Simulation summary

With DFT (PBEsol), we obtain for monoclinic In2AlP3 in #9 a lattice constant a of 7.014 Å, a lattice constant b of 12.16 Å, a lattice constant c of 7.012 Å, a density of 4.113 g/cm³, a mean distance to the nearest neighbour of 2.423 Å and a β of the conventional cell of 109.4 °.
Calculations on a substitutional Mn impurity at the Si site in trigonal Sn4SiGe3 in #156 (at a (0001) biaxial strain of +3% (ordered structure's axes), site fraction 1/4) with DFT (PBEsol) yield a lattice constant a of 4.414 Å, a lattice constant c of 13.73 Å, a mean distance from the doped site to its 4 nearest neighbours of 2.635 Å and a change in volume per atom of -1.591 %.